Within PBE, La₂Ag₃Au₃Al₄ (Amm2, orthorhombic) is found to have a DOS within ~0.4 eV of E_F of 0.439 states/eV per atom.

Within PBEsol, a two-dimensional crystal of PtTe₂ is found to have an average in-plane Young's modulus of the sheet of 62.63 N/m.

Ba3HfZrO7 (I4mm) (on the lattice of Sr3HfZrO7) was studied in PBE, where its computed E_g (direct) equals 3.239 eV.

RuIr (P-6m2, hexagonal) was studied in r2SCAN (remark: doubtful: it includes the strain energy of another functional's geometry), where its energy relative to the P4/mmm phase equals 7.54 meV/atom.

Within SevenNet-l3i5+D3(BJ) (machine-learned potential), ordered Cd₀.₅Zn₀.₅O (R3m, rhombohedral) (+0.5% biaxial strain in the (11-20) plane) is found to have an atomic volume of 14.4 Å3/atom.

Cu₆PdSn (P4/mmm, tetragonal) was studied in PBE, where its heat of formation equals -0.03 eV/atom.

Within LDA, VPt₂S₃Se₃ (P3m1, trigonal) (on the lattice of SnPt2S3Se3) is found to have a net spin moment of 0.13 Bohr magnetons per atom.

Ga₂AlN₃ (I-4m2, tetragonal) was studied in LDA, where its Hill shear modulus equals 115.1 GPa, its Hill-averaged Young's modulus equals 289.7 GPa, its single-crystal elastic constant C11 equals 390.5 GPa, its single-crystal elastic constant C12 equals 56.41 GPa and its single-crystal elastic constant C13 equals 155.8 GPa.